DFT results

We ran transition-state theory on r2SCAN+rVV10 on acetic acid adsorbed on amorphous HfO2 surface bearing 6.7 OH groups per nm² (1.19 nm² surface unit cell) (remark: not checked against measurements; one patch of a glass that a learned potential made) and found that its kB T² d ln k_des/dT for molecular desorption at 250 °C is 1.26 eV, its log10 of the desorption prefactor of the molecularly adsorbed species in s⁻¹ at 250 °C is 17.5, its log10 of the molecular desorption rate constant in s⁻¹ at 150 °C is 2.5, its log10 of the molecular desorption rate constant in s⁻¹ at 250 °C is 5.4, its log10 of the molecular desorption rate constant in s⁻¹ at 350 °C is 7.3 and its log10 of the molecular desorption rate constant in s⁻¹ at 450 °C is 8.7.

We ran LDA on W-doped t-Hf0.5Zr0.5O2 (P42/nmc) with 6.25% of cation sites substituted and 3.12% of cation sites vacant for charge compensation (stress-free, Zr15Hf14W2O64 SQS supercell, one configuration) (remark: not checked against measurements; the tetragonal cell is distorted, and is tetragonal only on average) and found that its ⟨ε∞⟩ is 5.41.

We ran HSE on H_i in low-density a-InGaZnO4 (ρ = 5.24 g/cm³) (remark: a learned potential made the glass; not checked against measurements; some of its traps are shallow in r2SCAN, and may ionise in a larger cell) and found that its standard deviation σ across sites of the energy of H bound as O–H beside two trapped electrons with respect to hydridic H, both at charge -1 is 0.38 eV.

When Mo_i in amorphous In2O3 (charge state q = +6, arithmetic mean over cells) is calculated with PBEsol on r2SCAN geometries (remark: not checked against measurements; a learned potential made the glass; a saddle is unconfirmed; a lower path may be missing), the migration energy barrier to a distance of 10 Å, referenced to the lowest site is 4.97 eV.

When CH3NH2 adsorbed on the Si-terminated Mo3Si(110) surface is calculated with RPBE//rev-vdW-DF2 (remark: the same calculation in rev-vdW-DF2 missed its lab check), the adsorption energy E_ads (negative = bound) is -0.62 eV and the energy of formation from CH4(g), NH3(g) and H2(g) is 0.54 eV.

When rutile TiO2 with 2 Ga for Ti and 1 O vacancy in 8 formula units (lowest arrangement found, (101) film clamped to the lattice of IrO2, space group P1) is calculated with GGA-PBEsol (remark: not checked against measurements; for one orientation of the dopants), the strain energy with respect to the stress-free structure is 10.2 meV per formula unit, the mean biaxial stress (negative if compressive) is -3.4 GPa, the in-plane strain εa imposed through the basal lattice constant (tensile > 0) is -2.65 % and the in-plane strain εc imposed through lattice constant c (tensile > 0) is 6.28 %.

When an extra Cu atom in amorphous SrTiO3 (charge +2, Fermi level at mid-gap, mean over cells' lowest sites) is calculated with r2SCAN+rVV10 on r2SCAN geometries (remark: not checked against measurements; a learned potential made the glass), the solution energy referenced to bulk Cu is 0.64 eV and the solution energy with a gas-phase Cu atom as reference is -3.50 eV.

We ran RPBE//r2SCAN+rVV10 on the reaction N-H* + Hf(NEtMe)4 → N-Hf(NEtMe)3* + HNEtMe (first ligand exchange) on AlN(10-10), with one NH2 on each top Al and one H on each top N (0.93 nm² cell) (remark: not checked against measurements) and found that its precursor-state adsorption energy before reaction (negative = bound) is 1.42 eV, its energy of reaction between isolated reactants and isolated products is 0.76 eV, its best-site reaction energy including product desorption, from separated reactants to separated products (best of the sites found) is 0.81 eV, its reaction energy ΔE, separated reactants → adsorbed products (before desorption) is 2.14 eV and its desorption energy of the volatile product is -1.39 eV.

We ran r2SCAN+rVV10 on the etch step (*N)3SiF + HF(g) → (*N)2SiF2 + *NH (HF breaking the Si-N back bond, with a neighbouring group of the surface as the proton's relay) on amorphous Si3N4 substrate covered with NH2 at 4.3 per nm² and NH at 4.3 per nm² (site: Si, initial bonds: F 1.61 Å, N 1.74 Å, N 1.74 Å, N 1.75 Å, bond broken: 1.74 Å, cell area: 1.16 nm²) (remark: its edge-sharing tetrahedra may be unusually reactive; one patch of a glass that a learned potential made; one site of one small amorphous model; the surface is metastable, as it has a lower form) and found that its equilibrium length of the product's new Si-F bond is 1.59 Å, its length of the new N-H bond in the product (shorter of two) is 1.02 Å and its length of the new N-H bond in the product (longer of two) is 1.02 Å.

When gaseous Nb(NtBu) (name: (tert-butylimido)niobium) is calculated with ωB97X-D3(BJ), the Hirshfeld partial charge on niobium is 0.30 e, the Hirshfeld charge of the tert-butylimido group is -0.30 e, the Hirshfeld spin population on the Nb atom is 3.07 and the Hirshfeld ρ_spin(NtBu) is -0.08.

When the Σ3 (771)/(113)[1-10] asymmetric tilt grain boundary in fcc Rh is calculated with GGA-PBEsol (remark: not checked against measurements), the separation energy is 4.92 J m⁻².

When the gas-phase reaction ZnMe(CF3) → ZnMe + CF3 is calculated with CCSD(T)//PBE0-D3(BJ) (remark: the same calculation in ωB97M-V missed its lab check), the bond dissociation enthalpy (BDE) at 298 K is 322.5 kJ mol⁻¹.

When a C atom (in C2H8NSi; bonded to 3 H and C) of the adsorbed product of the step O-SiH2(NEt2)* → O-SiH2(NHEt)* + CH2=CH2 (earlier: SiH2(NEt2)2 binds at O-H and loses NEt2 as HNEt2) on α-cristobalite SiO2(101) with 4.9 single silanols per nm² (coverage 0.61 per nm²) is calculated with r2SCAN ΔSCF on r2SCAN+rVV10 geometries (remark: its lab check passed, but had no case like this; the product may have lower forms), the C 1s core-level binding energy (CLBE, from the surface's pre-adsorption vacuum level, aligned to one measured peak) is 290.48 eV.

When a substitutional Be impurity at the In site in c-indium oxide (C2-symmetric In site, charge -1, Be relaxed off the site, no free-carrier scattering, 1e20 defects/cm³, 300 K, relaxation-time approximation) is calculated with r2SCAN + T-matrix and Boltzmann transport (remark: this method missed its lab check on dopants that give free carriers; the defect's scattering is probably a little low), the phonon frequency f_50 at 50% of the accumulated κph is 1.3 THz and the phonon mean-free-path threshold below which 50% of heat conduction occurs is 110 nm.

We ran GGA-PBEsol on BaIr2B2 (space group I4/mmm) (r2SCAN structure) and found that its ballistic conductance per unit area across the (001) plane is 0.213 ×10¹⁵ S/m², its ballistic conductance per unit area across the (100) plane is 0.301 ×10¹⁵ S/m², its ballistic conductance per unit area across the (110) plane is 0.319 ×10¹⁵ S/m², its ballistic conductance per unit area across the (101) plane is 0.296 ×10¹⁵ S/m² and its ballistic conductance per unit area across the (111) plane is 0.315 ×10¹⁵ S/m².

We ran r2SCAN+rVV10 on the P21/c monoclinic phase of HfO2 with Gd dopants at 6.25% of cation sites and charge-neutralizing O vacancies at 1.56% of sites (εxx = εyy = -2% referred to the polar phase's (001) plane, this phase's own lowest-energy orientation, one SQS realization, Hf30Gd2O63) (remark: not checked against measurements) and found that its shortest pseudocubic lattice parameter is 4.936 Å, its intermediate-length cell edge in the pseudocubic setting is 5.146 Å and its longest pseudocubic lattice parameter is 5.372 Å.

We ran rev-vdW-DF2 on the reaction MoCp(CO)2(NO)(g) + 3/2 O2(g) → Mo(s) + HCN(g) + 6 CO(g) + 2 H2(g) (remark: this method missed its lab check, putting depositions too far uphill) and found that its ΔE_elec of reaction is 0.67 eV, its Gibbs reaction energy at 200 °C, all gases at 1 bar each is -4.65 eV, its Gibbs reaction energy at 300 °C, all gases at 1 bar each is -5.60 eV and its Gibbs reaction energy at 400 °C, all gases at 1 bar each is -6.56 eV.

We ran CCSD(T)//ωB97X-D3(BJ) on gaseous SiMe3 (name: trimethylsilyl radical) (remark: not checked against measurements) and found that its vertical ionization energy is 7.30 eV, its adiabatic ionization energy (AIE) is 6.26 eV, its vertical electron affinity EA_v is 0.35 eV and its vertical detachment energy (VDE) of the anion is 1.43 eV.

We ran GGA-PBEsol on diffusion of the Al_Ir-V_Ir complex in face-centered cubic iridium (path: the lowest for long-range travel) (remark: this method missed its lab check) and found that its minimum eigenvalue of ΔPij = Pij(saddle) − ⟨Pij(ground state)⟩, averaged over orientations, P being the elastic dipole tensor (positive for expansion) is -2.4 eV, its middle eigenvalue of ΔP = P_saddle − ⟨P_ground state⟩, with ⟨ ⟩ the average over orientations (positive for lattice expansion) is 2.8 eV and its largest eigenvalue of ΔPij = Pij(saddle) − ⟨Pij(ground state)⟩ averaged over orientations (positive for lattice expansion) is 15.2 eV.

When the oxidative attack of HO2⁻ on the Si–Si bond of the SiHF2–SiH3 cluster model of Si in water (pathway other than the lowest located, oxidation via two or more elementary steps, 3 additional waters treated explicitly, 1 molar etchant) is calculated with ωB97M-V/SMD//B3LYP-D4 (remark: this method missed its lab check; rough, as a constrained structure stands in for a saddle), the Gibbs free energy barrier at 25 °C (largest rise from the reactants or any preceding minimum) is 74.0 kJ mol⁻¹.

We ran ωB97X-D3(BJ) on the gas-phase ligand exchange RuF5 + BH3 → RuHF4 + BH2F and found that its R_Ru–F (reacting bond in reactant 1) is 1.83 Å, its Ru–F Mayer bond order in the first reactant (reacting bond) is 0.89, its Hirshfeld stockholder charge of the first reactant's ruthenium atom is 1.02 e, its second reactant's reacting B–H bond length is 1.20 Å, its Mayer bond order in reactant 2 of the B–H bond involved in the reaction is 0.98 and its boron partial charge in reactant 2 (Hirshfeld scheme) is 0.18 e.

We ran RPBE//rev-vdW-DF2 on the reaction CCHCO* → CHC* + CO* on Co(0001) and found that its reaction barrier measured from the adsorbed reactant is 0.48 eV.

We ran ωB97M-V//ωB97X-D3(BJ) on the reaction MoF3Cl⁺(g) → MoF3⁺(g) + Cl(g) (remark: not checked against measurements) and found that its D(0 K) is 3.39 eV.

We ran ωB97M-V//ωB97X-D3(BJ) on the gas-phase dissociation GaMe(NH2) → Ga(NH2) + CH3 (remark: not checked against measurements) and found that its bond strength (BDE, 0 K) is 1.06 eV.